Simulation summary

| formula | case | theory | remark | binding energy Eb of the boron 1s level with respect to the vacuum level of the surface without adsorbates (calibrated to one measured line) [eV] |
|---|---|---|---|---|
| β-Si₃N₄(0001) surface with 6.0 NH₂ and 6.0 NH groups per nm² | B atom (bonded to 3 Cl, and to N of the surface) of intact adsorbed BCl3, at a coverage of 0.67/nm² | r²SCAN ΔSCF on r²SCAN+rVV10 geometries | its lab check passed, but had no case like this | 196.57 |